Calculated properties

LDA gives h-BN-like bulk GaN (layers kept flat) with 4.17% cation-site Zn and 4.17% anion-site O substitution (cell and ions relaxed to zero stress, single Ga46Zn2N46O2 SQS cell) (remark: not checked against measurements) a lattice constant a of 3.281 angstrom and a cell length c of 4.674 angstrom.

r2SCAN+rVV10 predicts that layered hexagonal (held flat) GaN with Sc on 16.7% of the cation sites (clamped to the wurtzite phase's (0001) plane at -1% biaxial strain, one quasi-random Ga40Sc8N48 cell) (remark: not checked against measurements) has a lattice constant a of 3.203 angstrom and a cell length c of 5.069 angstrom.

r2SCAN+rVV10 gives w-Al0.833Y0.167N with a 180° domain wall on (10-10) (IDB* zigzag wall, one random alloy configuration, 216-site supercell) an a (single domain) of 3.224 angstrom and a c (single domain) of 5.082 angstrom.

r2SCAN+rVV10 gives magnesium-doped ZnO, hexagonal BN-like polymorph with planarity enforced, 16.7% cation-site doping (epitaxially strained to the (0001) plane of the wurtzite phase at 0% biaxial strain, single Zn40Mg8O48 SQS) (remark: not checked against measurements) a lattice constant a of 3.232 angstrom and a cell length c of 4.770 angstrom.